With HSE06, we obtain for B2NP in P-4m2 ((001) plane strained biaxially by +2%) a computed energy gap of 1.47 eV.
With MACE-MPA-0 (machine-learned potential), we obtain for AuZn5 in P-62m a lowest zone-center optical phonon frequency (negative if imaginary) of 61.78 1/cm.